Simulation summary

Q: What does r²SCAN+rVV10 give for WCl5 adsorbed on amorphous HfO₂ with 6.7 OH/nm² (1.19 nm² cell) (remark: includes a rearrangement of the surface; one patch of a glass that a learned potential made)?
A: The shortest adsorbate–surface W–O distance (W of the adsorbate, O of the surface) is 1.79 Å, the shortest adsorbate–surface Cl–Hf distance (Cl of the adsorbate, Hf of the surface) is 2.73 Å, the shortest adsorbate–surface Cl–H distance (Cl of the adsorbate, H of the surface) is 2.26 Å, the largest relative W–Cl bond length change (elongation) in the adsorbed molecule is 13 % and the sum of the Bader net atomic charges over the adsorbed molecule is -0.49 e.

Q: What does r²SCAN+rVV10 give for WCl5 adsorbed on amorphous SiO₂ with 4.1 OH/nm² (1.45 nm² cell) (remark: one patch of a glass that a learned potential made; the slab has a lower form)?
A: The shortest adsorbate–surface W–O distance (W of the adsorbate, O of the surface) is 2.20 Å, the shortest adsorbate–surface Cl–H distance (Cl of the adsorbate, H of the surface) is 2.15 Å, the largest relative W–Cl bond length change (elongation) in the adsorbed molecule is 5 % and the sum of the Bader net atomic charges over the adsorbed molecule is -0.04 e.